Calculated properties

At the r2SCAN level, the (103) surface of Au2ThGe2 (No. 139) (top layer Au, then Ge) shows a surface energy of 0.5 J/m2.

At the r2SCAN level, the (001) surface of FeB-type CuLa (top layer CuLa, then CuLa) shows a surface energy of 1.0 J/m2.

According to r2SCAN, the (100) surface of WSr2O5 (No. 62) (top layer half a layer of O, then Sr) has a surface energy of 0.8 J/m2.

At the r2SCAN level, the (10-10) surface of Ti3Fe2Ga3 (P-62m) (ending in half a plane of TiGa over Ga) shows a surface energy of 1.6 J/m2.

At the r2SCAN level, the (10-11) surface of ZrAg6F12 (No. 148) (top layer F, then AgF) shows a surface energy of 0.3 J/m2.

At the r2SCAN+rVV10 level, the (010) surface of ordered SrTe0.75S0.25 (No. 13) (top layer 2 Te, then 2 Sr) shows a surface energy of 0.7 J/m2.

According to r2SCAN, the (010) surface of RbCON4H (No. 2) (top layer Rb, then O) has a surface energy of 0.2 J/m2.

According to r2SCAN, the (101) surface of In2Cu4TiSc (No. 123) (top layer half a layer of In, then Cu) has a surface energy of 1.6 J/m2.

According to r2SCAN+rVV10, the (10-4) surface of ReO2F3 (rhenium dioxytrifluoride) (No. 14) (top layer O0.5F0.5 (out of ReO2F2), then Re0.5O0.5F0.5 (out of ReO2F2), half a layer of F, half a layer of F, Re0.5O1.5F1.5 (out of ReO2F2), ReO1.5F1.5 (out of ReO2F2) and F) has a surface energy of 0.2 J/m2.

At the r2SCAN level, the (20-1) surface of Zn4Cu2Sr9O14 (No. 12) (top layer half a layer of Sr, then SrZn) shows a surface energy of 1.2 J/m2.

According to r2SCAN+U, the (110) surface of MoVGa2O6 (No. 15) (top layer O, then V) has a surface energy of 1.1 J/m2.

At the r2SCAN level, the (110) surface of Pt8Co (No. 139) (top layer 3 Pt, then CoPt2) shows a surface energy of 2.0 J/m2.

At the r2SCAN level, the (211) surface of Th2Au (I4/mcm) (ending in Au over Th) shows a surface energy of 1.1 J/m2.

According to r2SCAN, the (001) surface of Sc5Ge2Te2 (No. 64) (top layer 2 Sc, then Ge) has a surface energy of 1.1 J/m2.

According to r2SCAN+rVV10, the (110) surface of rocksalt lead polonide (top layer PbPo, then PbPo) has a surface energy of 0.4 J/m2.

At the r2SCAN level, the (100) surface of SrGe2B2O8 (No. 62) (top layer O (out of 3 O), then 2 B, 2 O (out of 3 O) and 2 O) shows a surface energy of 0.6 J/m2.

At the r2SCAN level, the (110) surface of NaMg(SO4)F (C2/c) (ending in O over NaSO) shows a surface energy of 0.6 J/m2.

According to r2SCAN+rVV10, the (131) surface of Sn5Te6 (C2/m) (ending in Sn5Te6 over Sn5Te6) has a surface energy of 0.3 J/m2.

According to r2SCAN, the (10-11) surface of omega-Zr (P6/mmm) (ending in Zr over Zr and Zr) has a surface energy of 1.8 J/m2. In the lab, Zr (α (hcp), P63/mmc) shows a mean surface energy of 1.9 J/m².

At the r2SCAN+rVV10 level, the (001) surface of Nb4RbBr11 (No. 51) (top layer half a layer of Rb, then Br) shows a surface energy of 0.1 J/m2.

At the r2SCAN level, the (111) surface of Ti2YO5 (No. 59) (top layer O, then O, O and TiO) shows a surface energy of 1.0 J/m2.

According to r2SCAN, the (100) surface of Zr5N2 (No. 15) (top layer Zr, then N) has a surface energy of 2.1 J/m2.

At the r2SCAN level, the (110) surface of AlPd2Ca2 (No. 15) (top layer Ca, then Pd) shows a surface energy of 0.9 J/m2.

According to r2SCAN+U, the (110) surface of Li2MnSiO4 (dilithium manganese silicate) (No. 31) (top layer Mn, then O) has a surface energy of 0.9 J/m2.